crystal	symmetry	system	method	result
Zr2CoSi2	No. 12	uniaxial strain ∥ [100]: -3%, transverse dimensions constant	r2SCAN	⟨dNN⟩ 2.451 Å; min. Si–1NN distance 2.239 Å; longest Si bond length in the first coordination shell 2.823 Å
Sc4Ga3N7	No. 71	keeping the Sc4In3N7 lattice	r2SCAN	⟨dNN⟩ 2.254 Å; mean distance d_avg of the 6 nearest atoms from the Ga site 2.260 Å
CaF2	Fm-3m	-2.25% uniaxial strain along [111], other dimensions held	r2SCAN	⟨dNN⟩ 2.320 Å; min. F–1NN distance 2.320 Å; longest F bond length in the first coordination shell 2.351 Å
NbPt2Zn3	No. 123	keeping the NbNi2Zn3 lattice	r2SCAN	⟨dNN⟩ 2.552 Å; mean distance d_avg of the 8 nearest atoms from the Pt site 2.533 Å